Compound  System  Method  Remark  Result
gaseous Si(vinyl)Cl2⁺  singlet, cation of: dichloro(vinyl)silicon  ωB97X-D3(BJ)  -  Si-C distance (center to ligand) 1.787 Å; Si-Cl distance (center to ligand) 1.959 Å; C-Si-Cl angle 121 degrees; Cl-Si-Cl angle 117 degrees
gaseous Cu2(C10H21N2)2 in the saturated vapor over solid Cu2(C10H21N2)2 (C10H21N2 has SMILES CCC(C)N=C(C)[N-]C(C)CC)  molecular crystal, C2/c, Z = 2 (primitive cell), ordered model of the disordered structure  r²SCAN+rVV10//rev-vdW-DF2  the same calculation in rev-vdW-DF2 missed its lab check on differences between like compounds; melting and decomposition are ignored; the crystal's structure is less sure, from a coarse mesh; a very soft mode may overstate the entropy and pressure  mole fraction (at the temperature where the vapor pressure is 1 Torr) 1
alpha-quartz silicon dioxide  complex formed by H at an interstitial site and a Si monovacancy (H_i–V_Si), charge -2, spin 1/2, about C1 symmetry, nucleus: H with 1 O at 1.07 Å, part of the defect, 2.52 Å from the atom with the most spin  hybrid DFT (HSE06)  -  isotropic ¹H hyperfine coupling a 0.21 MHz; axial ¹H hyperfine coupling b (A∥ = a + 2b) 4.79 MHz; net spin on the atom (in its Voronoi cell) 0.002 electrons
gaseous Rh(MeCp)  name: (methylcyclopentadienyl)rhodium  PBE0-D3(BJ)//ωB97X-D3(BJ)  not checked against measurements  vertical ionization energy 6.46 eV; adiabatic ionization energy 6.26 eV; vertical electron affinity 0.59 eV; adiabatic electron affinity 0.62 eV; anion vertical detachment energy 0.66 eV